First-principles data

GFN1-xTB (tight binding) run on hcp Ru (#194), +0.75% (101̄0) biaxial strain finished: strain energy Es = 2.544 meV atom⁻¹, mean biaxial stress (tension positive) = 3.536 GPa
DFT (LDA) run on GaPO₄ (#82), uniaxial strain ∥ [110]: +3.6% finished: strain energy Es = 1.486 meV atom⁻¹, σ_uniaxial (tensile > 0) = 0.998 GPa
vdW-DF-cx run on MgZn₃O₄ (#38), uniaxial strain ∥ [010]: -1.6% finished: strain energy Es = 0.909 meV atom⁻¹, σ_uniaxial (tensile > 0) = -1.599 GPa
PET-OMat-S (machine-learned potential) run on InGa₄As₅ (#160), uniaxial strain ∥ [11̄00]: +1.6% finished: strain energy Es = 1.733 meV atom⁻¹, σ_uniaxial (tensile > 0) = 1.383 GPa
CHGNet 0.3.0 (machine-learned potential) run on TiVO₄, freestanding sheet, +1.5% in-plane uniaxial strain perpendicular to the shortest lattice vector finished: strain energy Es = 1.402 meV atom⁻¹, 2D uniaxial stress σ (positive in tension) = 1.133 N/m
CHGNet 0.3.0 (machine-learned potential) run on SnGe (F-43m), -1% uniaxial strain along [111] finished: strain energy Es = -0.031 meV atom⁻¹, σ_uniaxial (tensile > 0) = 0.110 GPa
DFT (LDA) run on As₂S₃ (#2), -2.25% uniaxial deformation along [100], cell otherwise fixed (remark: doubtful: it includes the strain energy of another functional's geometry) finished: strain energy Es = -1.767 meV atom⁻¹
PET-OMAD-S (machine-learned potential) run on Ge₇Si₅ (#156), +3% (101̄0) biaxial strain, out-of-plane dimension fixed finished: strain energy Es = 20.56 meV atom⁻¹, mean biaxial stress (tension positive) = 4.765 GPa
PBE+D3 run on ThCr2Si2-type BaCu₂S₂, uniaxial strain ∥ [100]: -2% finished: strain energy Es = 2.815 meV atom⁻¹, σ_uniaxial (tensile > 0) = -2.379 GPa
GFN1-xTB (tight binding) run on Ga₃Al₂As₄Sb (#160), +2.4% (0001) biaxial strain, out-of-plane dimension fixed finished: strain energy Es = 11.34 meV atom⁻¹, mean biaxial stress (tension positive) = 2.980 GPa
DFT (r2SCAN) run on W₃MoO₁₂ (#123), -1.2% (110) biaxial strain finished: strain energy Es = 6.108 meV atom⁻¹, mean biaxial stress (tension positive) = -5.738 GPa
PET-MAD-S 1.6 (machine-learned potential) run on InAlO₃ (#155), -1.5% (0001) biaxial strain finished: strain energy Es = 6.901 meV atom⁻¹, mean biaxial stress (tension positive) = -7.095 GPa
PET-OMAD-S (machine-learned potential) run on PbCd₄Se₅ (#44), +1.5% (010) biaxial strain finished: strain energy Es = 1.882 meV atom⁻¹, mean biaxial stress (tension positive) = 0.716 GPa
PET-OMat-S (machine-learned potential) run on TiVSnS₆, freestanding sheet, -1% equibiaxial in-plane strain finished: strain energy Es = 1.786 meV atom⁻¹, average in-plane stress σ2D (+ tensile, − compressive) = -0.837 N/m
CHGNet 0.3.0 (machine-learned potential) run on δ′-LiAl₃, uniaxial strain ∥ [111]: +0.75% finished: strain energy Es = 0.152 meV atom⁻¹, σ_uniaxial (tensile > 0) = 0.406 GPa
PBE+D3(BJ) run on TaWSe₄ (#12), +3% uniaxial deformation along [001], cell otherwise fixed finished: strain energy Es = 8.967 meV atom⁻¹, σ_uniaxial (tensile > 0) = 4.836 GPa
DFT-PBEsol run on HfZr3O8 (I-42m), +0.75% biaxial strain in the (110) plane finished: strain energy Es = 1.104 meV atom⁻¹, mean biaxial stress (tension positive) = 2.079 GPa
PET-MAD-S 1.6 (machine-learned potential) run on Ge2SiC (Pmm2), -2% uniaxial strain along [010] (remark: doubtful: it relaxed to a cell whose proportions differ from the given one's by over 8%) finished: strain energy Es = 2.831 meV atom⁻¹, σ_uniaxial (tensile > 0) = -2.973 GPa
DFT-PBE run on GeSi₃ (#160), +2% (0001) biaxial strain finished: strain energy Es = 10.01 meV atom⁻¹, mean biaxial stress (tension positive) = 3.659 GPa
non-SCC DFTB (tight binding) run on orthorhombic tridymite (SiO₂) (#20), uniaxial strain ∥ [010]: -4.5% finished: strain energy Es = 4.827 meV atom⁻¹, σ_uniaxial (tensile > 0) = -1.905 GPa
EAM (force field) run on Fe9CoPd2 (P4/mmm), +1.5% biaxial strain in the (001) plane finished: strain energy Es = 2.969 meV atom⁻¹, mean biaxial stress (tension positive) = 2.648 GPa
CHGNet 0.3.0 (machine-learned potential) run on NbWTi₂O₈ (#8), +0.5% (001) biaxial strain finished: strain energy Es = 0.392 meV atom⁻¹, mean biaxial stress (tension positive) = 0.984 GPa
SevenNet-l3i5 (machine-learned potential) run on CdZnO₂ (#156), -1.5% (0001) biaxial strain, out-of-plane dimension fixed finished: strain energy Es = 4.738 meV atom⁻¹, mean biaxial stress (tension positive) = -3.554 GPa
MACE-MPA-0+D3(BJ) (machine-learned potential) run on Hg₆S₂SeTe₃ (#8), -2% (001) biaxial strain finished: strain energy Es = 3.268 meV atom⁻¹, mean biaxial stress (tension positive) = -0.852 GPa